First-principles data

According to HSE06 on r2SCAN geometries, a Ga atom (bonded to 5 O; 2.99 Å from the defect) at interstitial H (charge -1; as H on metal; nearest metals Ga at 1.6 Å, Zn at 1.7 Å, Ga at 2.5 Å, Ga at 3.0 Å and In at 3.0 Å) in a-InGaZnO (In:Ga:Zn = 2:3:1) (remark: such values missed their lab check; a learned potential made the glass; usually not the lowest form at this charge; includes a lasting rearrangement of the glass) has a gallium-71 quadrupolar coupling C_Q of -9.2 MHz.